According to DFT (PBEsol), the Hf$_\text{Zr}$ defect in tetragonal Zr$_2$PdAl (P4/mmm, No. 123) (1 out of 16) has a substitution energy of 0.12 eV.
According to PET-OMAD-S (machine-learned potential), the As$_\text{Se}$ defect (site 3 of 4) in hexagonal tantalum diselenide (P$\bar{6}$m2, No. 187) (1 out of 24) (remark: doubtful: it includes the strain energy of another functional's geometry) has a substitution energy of 1.52 eV.
At the HSE06 hybrid DFT level, the Sr$_\text{Sc}$ defect in tetragonal Sc$_2$IrO$_6$ (P4$_2$/mnm, No. 136) (1 out of 8) (remark: doubtful: it includes the strain energy of another functional's geometry) shows a substitution energy of 4.96 eV.
At the AM05 level, the Ge$_\text{W}$ defect in tetragonal ditungsten boride (I4/mcm, No. 140) (1 out of 16) (remark: doubtful: it includes the strain energy of another functional's geometry) shows a substitution energy of 1.95 eV.
At the HSE06 hybrid DFT level, the Pb$_\text{Al}$ defect (site 2 of 3) in trigonal ordered Ga$_{0.25}$Al$_{0.75}$As (P3m1, No. 156) (1 out of 12) shows a substitution energy of 2.38 eV.
According to SCAN+rVV10, the Zn$_\text{In}$ defect (site 1 of 5) in monoclinic In$_7$GaAs$_7$Sb (Cm, No. 8) (1 out of 14) (remark: doubtful: it includes the strain energy of another functional's geometry) has a substitution energy of 0.56 eV.
At the r2SCAN-L level, the Rh$_\text{V}$ defect in rutile vanadium dioxide (1 out of 8) (remark: doubtful: it includes the strain energy of another functional's geometry) shows a substitution energy of 4.43 eV.
At the r2SCAN+D3(BJ) level, Cd substituting for Ti in 1T-TiS2 (P-3m1) (1 in 9) shows a substitution energy of 5.27 eV.
At the HSE06 hybrid DFT level, the Zn$_\text{Ge}$ defect (9-fold site) in monoclinic Sr$_2$Au$_2$Ge$_3$ (P2$_1$/m, No. 11) (1 out of 12) shows a substitution energy of 0.04 eV.
According to optPBE-vdW, the Sb$_\text{S}$ defect (site 3 of 4) in monoclinic Hg$_2$Zn$_3$S$_4$Se (Cm, No. 8) (1 out of 20) (remark: doubtful: it includes the strain energy of another functional's geometry) has a substitution energy of 2.30 eV.
At the BEEF-vdW level, the P$_\text{C}$ defect in hexagonal La$_5$Pb$_3$C (P6$_3$/mcm, No. 193) (1 out of 4) (remark: doubtful: it includes the strain energy of another functional's geometry) shows a substitution energy of -2.91 eV.
At the DFT-LDA level, W substituting for Ta in TaPd (P4/nmm) (1 in 16) (remark: doubtful: it includes the strain energy of another functional's geometry) shows a substitution energy of 1.12 eV.
According to r2SCAN meta-GGA, the In$_\text{Sn}$ defect in triclinic SrAg$_2$SnS$_3$Se (P1, No. 1) (1 out of 4) has a substitution energy of -0.43 eV.
According to r2SCAN meta-GGA, Co at the Ir position (Co(Ir)) in trigonal Bi2IrMg6 (P31m) (substituted fraction x = 1/6) has a substitution energy of 1.73 eV.
According to MACE-MPA-0 (machine-learned potential), Ti substituting for Hf in ScHfPt4Al2 (P-6m2) (1 in 4) has a substitution energy of 0.54 eV.
At the HSE06+D3(BJ) level, the Bi$_\text{Se}$ defect (next to 1 Se) in monoclinic AsSe$_2$ (C2/m, No. 12) (1 out of 24) (remark: doubtful: it includes the strain energy of another functional's geometry) shows a substitution energy of 0.68 eV.
At the TM level, the Br$_\text{O}$ defect (6-fold site) in tetragonal strontium hafnate (I4/mcm, No. 140) (1 out of 18) (remark: doubtful: it includes the strain energy of another functional's geometry) shows a substitution energy of 6.92 eV.
At the r2SCAN meta-GGA level, the Al$_\text{Cd}$ defect (site 2 of 3) in monoclinic Cd$_3$ZnSe$_2$Te$_2$ (Pm, No. 6) (1 out of 12) shows a substitution energy of 0.97 eV.
According to r2SCAN meta-GGA, the N$_\text{O}$ defect in rhombohedral lanthanum titanium trioxide (R$\bar{3}$c, No. 167) (1 out of 18) has a substitution energy of 2.14 eV.
At the DFT (PBEsol) level, the Bi$_\text{P}$ defect (4-fold site) in CaBe2Ge2-type ThCo$_2$P$_2$ (1 out of 12) shows a substitution energy of 4.17 eV.
At the DFT (PBEsol) level, the Ga$_\text{Sn}$ defect in rhombohedral PtAu$_2$Sn$_3$ (R$\bar{3}$c, No. 167) (1 out of 12) shows a substitution energy of 0.09 eV.
According to DFT (PBEsol), Hf substituting for Ti in Ti2NbAl9 (I4/mmm) (1 in 8) (remark: doubtful: it relaxed to a cell whose proportions differ from the given one's by over 8%) has a substitution energy of 0.10 eV.
At the r2SCAN meta-GGA level, the Si$_\text{Pt}$ defect in L12 MnPt$_3$ (Pm$\bar{3}$m, No. 221) (1 out of 24) (remark: doubtful: it includes the strain energy of another functional's geometry) shows a substitution energy of -0.93 eV.
At the TM level, Ga substituting for Sn (site 1 of 3) in CaNb6Sn6 (P6/mmm) (1 in 12) (remark: doubtful: it includes the strain energy of another functional's geometry) shows a substitution energy of 0.59 eV.